Computed values

Within AM05, silicon at the arsenic position in KDP-type H₆AsNO₄ (1 in 4) is found to have a total spin magnetic moment of the cell of 1 μB.

Nitrogen at the sulfur position (site 3 of 3) in Ca₆S₅ (C2/m) (1 in 15) was studied in DFT-r2SCAN, where its total spin magnetic moment of the cell equals 1 μB and its maximum spin magnetic moment on a single atom equals 0.016 μB.

Hydrogen at the oxygen position in Ca₄AsBiO (I4mm) (1 in 5) was studied in WC, where its total spin magnetic moment of the cell equals 0.967 μB and its maximum spin magnetic moment on a single atom equals 0.172 μB.

A neutral cerium vacancy in BaCeN₂ (P6₃/mmc) (32-atom cell) was studied in PBEsol+SOC (remark: doubtful: the moment doesn't fit the electron count, so bands are partly filled on this k-mesh), where its total spin magnetic moment of the cell equals 3.444 μB, its maximum spin magnetic moment on a single atom equals 0.281 μB and its maximum magnitude of the site-projected orbital moment equals 0.035 μB.

Within TASK, gold at the mercury position in AgHg₂AlTe₄ (I4̄2m) (1 in 8) (remark: doubtful) is found to have a total spin magnetic moment of the cell of 0.256 μB and a maximum spin magnetic moment on a single atom of 0.039 μB.

Fluorine at the oxygen position (site 1 of 3) in Li₃MnO₄ (Pmn2₁) (12.5% F) was studied in PBEsol+U, where its total spin magnetic moment of the cell equals 5 μB and its maximum spin magnetic moment on a single atom equals 3.058 μB.

Within DFT-HSE06, a neutral aluminum vacancy in Sr₂FeAlO₆ (P4/mmm) (40-atom cell) (remark: doubtful) is found to have a total spin magnetic moment of the cell of 9.095 μB.

Within r2SCAN+rVV10, Cr substituting for Pb (6-fold site) in Pb3O4 (P42/mbc) (1 in 12) is found to have a total spin magnetic moment of the cell of 2 μB and a maximum spin magnetic moment on a single atom of 1.830 μB.

Within DFT-PBEsol, Se substituting for Br (site 2 of 3) in CsRbLi2Br4 (Amm2) (1 in 16) is found to have a total spin magnetic moment of the cell of 1 μB and a maximum spin magnetic moment on a single atom of 0.591 μB.

Fluorine at the oxygen position (site 3 of 5) in ZnMoO₄ (C2/m) (1 in 16) was studied in DFT-PBEsol, where its total spin magnetic moment of the cell equals 0.997 μB and its maximum spin magnetic moment on a single atom equals 0.297 μB.

A neutral gold vacancy in Ba₂AuO₂Cl (R3̄m) (42-atom cell) was studied in mBEEF, where its total spin magnetic moment of the cell equals 1 μB and its maximum spin magnetic moment on a single atom equals 0.060 μB.

A neutral gold vacancy in NaAuO₂ (P2₁/m) (32-atom cell) was studied in DFT-PBEsol, where its total spin magnetic moment of the cell equals 2.993 μB and its maximum spin magnetic moment on a single atom equals 0.323 μB.

Indium at the magnesium position (site 2 of 2) in Mg₃V₂O₈ (Cmce) (1 in 6) was studied in TASK, where its total spin magnetic moment of the cell equals 1 μB and its maximum spin magnetic moment on a single atom equals 0.499 μB.

Within DFT-r2SCAN, selenium at the silver position in Ag₂ZnSnS₄ (I4̄2m) (1 in 10) (remark: doubtful: the moment doesn't fit the electron count, so bands are partly filled on this k-mesh) is found to have a total spin magnetic moment of the cell of 0.750 μB and a maximum spin magnetic moment on a single atom of 0.135 μB.

Within DFT-r2SCAN, a neutral hydrogen vacancy (site 1 of 2) in Cs₅H₄Br (C2/m) (30-atom cell) is found to have a total spin magnetic moment of the cell of 1 μB and a maximum spin magnetic moment on a single atom of 0.025 μB.

Cu substituting for Cd (site 1 of 2) in BeCd3Te4 (I-42m) (1 in 15) was studied in PBEsol+D3(BJ) (remark: doubtful), where its total spin magnetic moment of the cell equals 0.057 μB and its maximum spin magnetic moment on a single atom equals 0.014 μB.

Within DFT-HSE06, molybdenum at the lead position in rock-salt PbTe (1 in 16) (remark: doubtful: the k-mesh, or the interpolation on it, may be too coarse) is found to have a total spin magnetic moment of the cell of 4 μB and a maximum spin magnetic moment on a single atom of 2.761 μB.

Within DFT (LDA), iron at the selenium position (site 1 of 2) in γ-InSe (R3m) (1 in 14) (remark: doubtful: the moment doesn't fit the electron count, so bands are partly filled on this k-mesh) is found to have a total spin magnetic moment of the cell of 2.251 μB and a maximum spin magnetic moment on a single atom of 2.747 μB.

Ru substituting for In (site 1 of 7) in In7P4As3 (R3m) (1 in 21) was studied in DFT-r2SCAN (remark: doubtful), where its total spin magnetic moment of the cell equals 0.416 μB and its maximum spin magnetic moment on a single atom equals 0.222 μB.

Within r2SCAN-L, copper at the boron position in w-BN (1 in 24) is found to have a total spin magnetic moment of the cell of 2 μB and a maximum spin magnetic moment on a single atom of 0.715 μB.

A neutral zirconium vacancy (8-fold site) in Zr₃SiO₈ (I4̄2m) (24-atom cell) was studied in DFT-PBEsol, where its total spin magnetic moment of the cell equals 4 μB and its maximum spin magnetic moment on a single atom equals 0.401 μB.

Tellurium at the iodine position (next to 1 Ca and 2 Cd) in CaCdI₄ (C2/m) (1 in 24) was studied in rVV10, where its total spin magnetic moment of the cell equals 1 μB and its maximum spin magnetic moment on a single atom equals 0.416 μB.

A neutral niobium interstitial in YNbO₄ (P2/c) (24-atom cell) was studied in DFT-r2SCAN, where its total spin magnetic moment of the cell equals 1 μB and its maximum spin magnetic moment on a single atom equals 0.246 μB.

A neutral zirconium interstitial in Ba₂ZrTiO₆ (P4mm) (30-atom cell) was studied in DFT-PBEsol (remark: doubtful: the cell isn't fully relaxed), where its total spin magnetic moment of the cell equals 0.667 μB and its maximum spin magnetic moment on a single atom equals 0.218 μB.

Gallium at the tin position in Li₂SnGeS₄ (Cm) (1 in 4) was studied in WC (remark: doubtful), where its total spin magnetic moment of the cell equals 0.333 μB and its maximum spin magnetic moment on a single atom equals 0.074 μB.

Within DFT (LDA), Ga substituting for Cd (next to 1 Se and 3 Te) in Cd3ZnSeTe3 (Pmm2) (1 in 12) (remark: doubtful) is found to have a total spin magnetic moment of the cell of 0.472 μB and a maximum spin magnetic moment on a single atom of 0.099 μB.

Within DFT (LDA), tellurium at the bromine position in LiBr (F4̄3m) (1 in 27) is found to have a total spin magnetic moment of the cell of 1 μB and a maximum spin magnetic moment on a single atom of 0.329 μB.

Within DFT (LDA), phosphorus at the sulfur position in KHS (Cmcm) (1 in 8) is found to have a total spin magnetic moment of the cell of 1 μB and a maximum spin magnetic moment on a single atom of 0.716 μB.

Rhenium at the tantalum position in cubic double perovskite Sr₂AlTaO₆ (1 in 4) was studied in mTASK, where its total spin magnetic moment of the cell equals 2.01 μB and its maximum spin magnetic moment on a single atom equals 1.798 μB.

Within DFT-r2SCAN, lanthanum at the strontium position in BaSr₂O (Fd3̄m) (1 in 16) (remark: doubtful: the moment doesn't fit the electron count, so bands are partly filled on this k-mesh) is found to have a total spin magnetic moment of the cell of 2.294 μB and a maximum spin magnetic moment on a single atom of 0.188 μB.

Within DFT-r2SCAN, chromium at the silicon position in beta-K2SO4-type Ba₂SiO₄ (1 in 4) is found to have a total spin magnetic moment of the cell of 2 μB and a maximum spin magnetic moment on a single atom of 1.549 μB.

Within vdW-DF-cx, a neutral hydrogen vacancy in Cs₂NaMnH₆ (P3̄m1) (30-atom cell) is found to have a total spin magnetic moment of the cell of 6.998 μB and a maximum spin magnetic moment on a single atom of 2.770 μB.